Calculated properties

At the rev-vdW-DF2 level, an antiparallel bilayer of H-WTe2 on PtS2 in AbC AcA stacking (sites lettered from the bottom, anions in capitals, strained to a common lattice) (remark: not checked against measurements) shows a potential step ΔV (upper minus lower vacuum) of 512.9 mV, a rigid-layer shear (C) mode frequency of 20.8 1/cm and a rigid-layer LBM frequency of 27.3 1/cm.
According to HSE06-D3(BJ) on r2SCAN+rVV10 geometries, a bilayer of GaSe-type Ga2SSe (S-Ga-Ga-Se from the bottom) on ZrS2 in AbC AbbA stacking (site order bottom to top, uppercase = anion, coherently strained layers) (remark: not checked against measurements) has a potential step ΔV (upper minus lower vacuum) of 217.3 mV.
At the optB86b-vdW level, a SnSSe (S-Sn-Se from the bottom) on SnSe₂ bilayer with the SnSe₂ layer on AbC and the SnSSe layer on BcA sites (site order bottom to top, uppercase = anion, coherently strained layers) (remark: not checked against measurements) shows a potential step ΔV (upper minus lower vacuum) of 275.0 mV, a rigid-layer shear (C) mode frequency of 13.1 1/cm and a rigid-layer LBM frequency of 27.0 1/cm.
According to HSE06-D3(BJ) on r2SCAN+rVV10 geometries, a bilayer of α-In2Se3-type In2Te3 (fourfold side down) midway between AbBcA BcCaB and AbBcA CaAbC stacking (site letters run upward through the stack, cations lowercase and anions uppercase) (remark: not checked against measurements; a layer's own planes slip at some shifts, so it may keep its form only by symmetry) has a potential step ΔV (upper minus lower vacuum) of -1977.6 mV.
According to HSE06-D3(BJ) on r2SCAN+rVV10 geometries, a ZrSSe (S-Zr-Se from the bottom) on SnS₂ bilayer with the SnS₂ layer on AbC and the ZrSSe layer on BcA sites (site order bottom to top, uppercase = anion, coherently strained layers) (remark: not checked against measurements) has a potential step ΔV (upper minus lower vacuum) of 4.2 mV.
At the optB86b-vdW level, PtSSe (Se-Pt-S from the top) on PtSe₂ halfway between AbC AcB and AbC BaC stacking (site order bottom to top, uppercase = anion, coherently strained layers) (remark: not checked against measurements) shows a potential step ΔV (upper minus lower vacuum) of 472.6 mV.
At the optB86b-vdW level, a bilayer van der Waals heterostructure of MgBr₂ on GaSe in the antiparallel AbbA CbA configuration (site order bottom to top, uppercase = anion, coherently strained layers) (remark: not checked against measurements) shows a potential step ΔV (upper minus lower vacuum) of 134.3 mV, a rigid-layer shear (C) mode frequency of 14.2 1/cm and a rigid-layer LBM frequency of 28.1 1/cm.
At the optB86b-vdW level, a bilayer of GaSe-type Ga2SeTe (Te-Ga-Ga-Se from the bottom) on ZrSe2 in AbC BaaB stacking (site order bottom to top, uppercase = anion, coherently strained layers) (remark: not checked against measurements; rough, as the gap is nearly or fully closed) shows a potential step ΔV (upper minus lower vacuum) of -1.7 mV, a rigid-layer shear (C) mode frequency of 10.6 1/cm and a rigid-layer LBM frequency of 27.1 1/cm.
According to optB86b-vdW, a bilayer of SnSSe (Se-Sn-S from the bottom) on GaSe midway between AbbA BcA and AbbA CaB stacking (sites lettered from the bottom, anions in capitals, strained to a common lattice) (remark: not checked against measurements) has a potential step ΔV (upper minus lower vacuum) of -395.2 mV.
According to optB86b-vdW, a bilayer of GaSe-type Ga2SSe (Se-Ga-Ga-S from the bottom) on PtSe2 in AbC CbbC stacking (site order bottom to top, uppercase = anion, coherently strained layers) (remark: not checked against measurements) has a potential step ΔV (upper minus lower vacuum) of -177.2 mV.
According to HSE06-D3(BJ) on r2SCAN+rVV10 geometries, a bilayer of GaSe-type Ga2SSe (S-Ga-Ga-Se from the bottom) on GaS midway between AbbA BccB and AbbA CaaC stacking (site order bottom to top, uppercase = anion, coherently strained layers) (remark: not checked against measurements) has a potential step ΔV (upper minus lower vacuum) of 211.9 mV.
At the optB86b-vdW level, the HfSSe/GaSe (top/bottom) heterobilayer, AbbA CbA, HfSSe layer sequence S-Hf-Se from below (site order bottom to top, uppercase = anion, coherently strained layers) (remark: not checked against measurements) shows a potential step ΔV (upper minus lower vacuum) of -42.1 mV, a rigid-layer shear (C) mode frequency of 14.3 1/cm and a rigid-layer LBM frequency of 26.9 1/cm.
According to rev-vdW-DF2, the AbC CbA-stacked ZrSSe/HfSe₂ heterobilayer with ZrSSe on top, ordered Se-Zr-S from the bottom (site order bottom to top, uppercase = anion, coherently strained layers) (remark: not checked against measurements) has a potential step ΔV (upper minus lower vacuum) of 16.0 mV.
According to HSE06-D3(BJ) on r2SCAN+rVV10 geometries, a bilayer of GaSe-type In2SSe (S-In-In-Se from the bottom) midway between AbbA BccB and AbbA CaaC stacking (site letters run upward through the stack, cations lowercase and anions uppercase) (remark: not checked against measurements) has a potential step ΔV (upper minus lower vacuum) of 355.6 mV.
According to HSE06-D3(BJ) on r2SCAN+rVV10 geometries, bilayer MoSi₂N₄ in the parallel AbBcBbA BcCaCcB configuration (4 GPa out-of-plane compression, bottom-to-top site notation, anions capitalized) (remark: not checked against measurements) has a potential step ΔV (upper minus lower vacuum) of 236.6 mV.
According to rev-vdW-DF2, a bilayer of H-MoSTe (Te-Mo-S from the bottom) on MoSe2 midway between AbA BcB and AbA CaC stacking (site order bottom to top, uppercase = anion, coherently strained layers) (remark: not checked against measurements) has a potential step ΔV (upper minus lower vacuum) of -1311.9 mV.